DFT results

## H⁺ fragment ion production via e⁻ + HCHO → HCO + H⁺ + 2e⁻ in the gas phase
PBE0-D3(BJ)//ωB97X-D3(BJ) results
remark: not checked against measurements
E<sub>th</sub> (thermochemical, 0 K): 17.25 eV

## 8-formula-unit BaZrO<sub>3</sub> perovskite supercell with 2 Ca substituted for Ba, disorder represented by one SQS, zero external stress, Pmm2 space group, a ≤ b ≤ c in pseudocubic notation
PBEsol results
remark: the same calculation in r2SCAN+rVV10 missed its lab check; the perovskite cell's tilts and polarity may come from its cation order; the cell is polar, so this may be a frozen ferroelectric's response
wavenumber of the soft transverse optical phonon polarised along a: 57 cm-1
soft phonon frequency for polarization along b: 135 cm-1
soft-mode wavenumber along c: 80 cm-1
ratio of the soft-mode dielectric strength to the ionic permittivity along a: 0.30
Δε<sub>soft</sub>/ε<sub>ion</sub> along b: 0.22
c-axis soft-mode contribution normalized to the c-axis ionic dielectric constant: 0.22

## the gas-phase dissociative electron attachment e⁻ + Rh(OMe)2 → Rh(OMe) + OCH3⁻
ωB97M-V//ωB97X-D3(BJ) results
remark: not checked against measurements
E<sub>th</sub> (thermochemical, 0 K): 1.44 eV

## F on O's site in amorphous In-Ga-Zn oxide (In:Ga:Zn = 1:1:2), at an O site originally bonded to Ga at 1.80 Å, Ga at 1.88 Å, Zn at 1.96 Å
r2SCAN results
remark: a learned potential made the glass; not checked against measurements; one site in one model; in a larger cell the conduction band may take its electrons
(1+/1−) thermodynamic transition level below the conduction band edge: -0.63 eV

## CH<sub>2</sub>CCHCCH<sub>2</sub>(ads) → CH<sub>2</sub>CCHCCH(ads) + H(ads) on RhAl(110) with mixed Al/Rh termination
RPBE//rev-vdW-DF2 results
remark: not checked against measurements
reaction energy relative to isolated adsorbed species, without coadsorbate interactions: 0.20 eV

## Ag (Fm-3m), Si<sub>Ag</sub> center
r²SCAN + defect scattering theory results
specific residual resistivity (dilute limit): 5.49 μΩ cm per at.%

## the reactant complex of the gas-phase reaction HfCl4 + Si(OH)(CH3)(OSiH3)2 → Hf(OSi(CH3)(OSiH3)2)Cl3 + HCl, singlet; second reactant: a molecular model of a silanol beside a methyl; surface modeled: a low-k organosilicate
ωB97M-V//ωB97X-D3(BJ) results
remark: not checked against measurements
relative enthalpy ΔH at 298 K (isolated reactants taken as zero): -95.7 kJ mol⁻¹

## gaseous PH2Br, name: bromophosphine
binary-encounter-Bethe (BEB) theory on Hartree-Fock orbitals with an ωB97M-V threshold results
remark: not checked against measurements
peak total electron-impact ionisation cross-section: 8.36 Å²
incident electron energy at maximum ionization cross section: 61 eV

## In-Ga-O in the amorphous phase (In:Ga at. ratio 1:1), O atom (bonded to 2 In and 1 Ga; to 1 In and 2 Ga without the defect; 2.72 Å from the defect) at an O vacancy (charge +2; the missing O was bonded to 1 In and 2 Ga; nearest metals In at 2.1 Å, Ga at 2.2 Å, Ga at 2.3 Å, Ga at 2.7 Å and Ga at 3.2 Å)
r2SCAN results
remark: not checked against measurements; a learned potential made the glass; includes a lasting rearrangement of the glass; without the cell's charged background, about 0.2 eV higher per unit of positive charge; with the core hole its sign may differ
initial-state O 1s core-level shift (CLS) from the mean O binding energy in the defect-free film: 0.45 eV
initial-state contribution to the O 1s binding energy shift, referenced to the same atom with no defect present: 0.03 eV

## Ca-doped polar orthorhombic (Pca2_1) ZrO<sub>2</sub> with Ca on 3.12% of cation sites, compensating vacancies on 1.56% and uncompensated vacancies on 1.56% of the O sites, zero stress, one Zr<sub>31</sub>CaO<sub>62</sub> special quasirandom structure (SQS)
r2SCAN results
remark: not checked against measurements
unit-cell dimension a: 5.283 Å
cell parameter b: 5.073 Å
lattice parameter c: 5.111 Å

## SiMe3(NHSiMe3) adsorbed on bare Rh(111), non-dissociative adsorption, θ = 1.01 nm⁻²
vdW-DF2 results
remark: the same calculation in r2SCAN+rVV10 missed its lab check; at best metastable, as a reacted form is lower in r2SCAN+rVV10
adsorption energy (negative if bound): -0.72 eV

## bare ruthenium(0001), reaction RuCp2 → C10H9Ru* + H* (by C-H scission; RuCp2 = bis(cyclopentadienyl)ruthenium) at a full inhibitor layer of 3-hexyne (bound by hexyne → C6H9* + ½ H2; 3.2 per nm²), less one molecule per cell,, 1.57 nm² periodic slab model
rev-vdW-DF2//r²SCAN+rVV10 results
remark: not checked against measurements; an unconfirmed saddle
transition-state level, with the zero of energy at the separated reactants: 0.92 eV
reaction barrier from the adsorbed state: 1.38 eV
increase in TS energy caused by the inhibitor, relative to the uninhibited surface, each at its best site: 2.64 eV

## CH<sub>2</sub>CH<sub>2</sub>CH<sub>2</sub>CH<sub>2</sub>CHCH ring adsorbed on Mo(321)
rev-vdW-DF2 results
remark: this method missed its lab check on binding energies
adsorption free energy in the harmonic approximation at 200 °C and 10 Pa: -0.66 eV
adsorption free energy in the harmonic approximation at 300 °C and 10 Pa: -0.38 eV
adsorption free energy in the harmonic approximation at 400 °C and 10 Pa: -0.11 eV

## OH⁻ attack with Si–N bond breaking at the SiF<sub>2</sub>-NH site of a SiF<sub>2</sub>NH(SiH<sub>2</sub>NH)<sub>2</sub> ring cluster representing silicon nitride in aqueous medium, 3 additional explicit water molecules, 1 M etchant, associative pathway, not the lowest path found
r²SCAN-D4/SMD//B3LYP-D4 results
remark: this method missed its lab check; ωB97M-V's Si-N barriers are far below those from measured etch rates
Gibbs free energy of activation ΔG‡ at 25 °C for the greatest climb from the reactants or any previously reached minimum: 49.4 kJ mol⁻¹

## BPSG (Si<sub>28</sub>B<sub>6</sub>P<sub>4</sub>O<sub>75</sub> model, Si:B:P = 14:3:2), reaction P=O + NH3 → P(NH2)-OH of one molecule with one P=O bond, selected typical bond: 1.45 Å, bonds from target P to O: 1.45, 1.56, 1.56 and 1.58 Å, coordination of the double-bond O: 1 P
r²SCAN on r²SCAN+rVV10 geometries results
remark: not checked against measurements; the glass is a bond-switching model; other bonds change too
energy of the molecular precursor state relative to the gas-phase molecule plus the empty glass: 0.27 eV

## substitutional W on one Si site 0.4 Å below the Si-terminated ZrSi<sub>2</sub>(021) surface, axes c < a < b, W relaxes off the site
rev-vdW-DF2 results
remark: a host atom moved far off its site
vertical offset of W above the highest atoms of the clean substrate: -2.11 Å
shift of W from its lattice site: 1.70 Å
nearest-neighbor W–Si distance: 2.38 Å
nearest-neighbor W–Zr distance: 2.81 Å
net charge on tungsten (Bader partitioning): -0.55 e
maximum host-atom displacement Δr<sub>max</sub>: 1.38 Å

## Ag at the Σ7 (321)[-111] symmetric tilt grain boundary in fcc Cu, one solute atom per 0.96 nm²
r2SCAN results
remark: this method missed its lab check
min E<sub>seg</sub> vs. substitutional solute in bulk Cu (E<sub>seg</sub> < 0: segregation favored): -0.56 eV

## gaseous GeFI, name: fluoroiodogermylene
PBE0-D3(BJ)//ωB97X-D3(BJ) results
vertical ionization energy: 9.69 eV

## β-Si3N4(0001) with 6.0 Cl and 6.0 NH per nm², reaction Cl* + BuSH → SBu* + HCl (BuSH = butanethiol), 1.50 nm² cell
ωB97M-V//r²SCAN+rVV10 results
remark: not checked against measurements
reaction energy from the separated reactants to the adsorbed products: 0.00 eV
ΔE, separated reactants → separated products: 0.21 eV
energy required to desorb the gaseous product: 0.21 eV

## fcc Au, Hf<sub>Au</sub> center
r2SCAN results
remark: the same calculation in PBEsol missed its lab check
V<sub>rel</sub>: 2.6 Å^3
strain derivative of the formation energy under tensile biaxial strain in the (111) plane: -14 meV/%
strain coefficient of the formation energy for uniaxial stress along [100], tension positive: -2 meV/%

## ScAl (Pm-3m), Al<sub>i</sub> center
RPBE + dilute-defect thermodynamics results
remark: not checked against measurements; a host atom left its site as it relaxed; may not be converged with the cell's size; may depend on the cell's size
effective E<sub>f</sub> of the defect in stoichiometric material at low T: 3.27 eV

## amorphous InGaZnO4 of low density (5.24 g/cm³), O atom (bonded to 2 In and 2 Zn; 2.69 Å from the defect) at interstitial H (charge -1; as H on metal; nearest metals Ga at 1.6 Å, Zn at 1.8 Å, Ga at 3.0 Å, Zn at 3.2 Å and Ga at 3.3 Å)
LAK on r²SCAN geometries results
remark: such values missed their lab check; a learned potential made the glass; usually not the lowest form at this charge
¹⁷O quadrupole coupling C_Q (eQV_zz/h): -2.36 MHz

## α-cristobalite SiO<sub>2</sub>(101) with single silanols (one OH per surface Si) at 4.9 per nm², reaction O-MoCl4* + AlMe3 → O-MoMeCl3* + AlMe2Cl (ligand swap with a co-reactant; following O-H* + MoCl5 → O-MoCl4* + HCl; the grafted Mo is bonded to one O of the surface), 1.63 nm² simulation cell
rev-vdW-DF2//r²SCAN+rVV10 results
remark: not checked against measurements; no saddle was found; the barrier from the intact adsorbed state is unknown
energetic span of the reaction path, desorption included (largest rise from any state to a later one): 0.16 eV

## antipolar Pbca HfO<sub>2</sub> (211) slab in vacuum (4 cation layers), clean slab, indexed to a 10.0 × 5.2 × 5.0 Å bulk cell
one-shot HSE06 on r²SCAN+rVV10 orbitals and geometries results
remark: this method missed its lab check; the k-mesh can miss a band edge
ionisation energy I from bulk E<sub>v</sub> (mean of top and bottom faces): 8.36 eV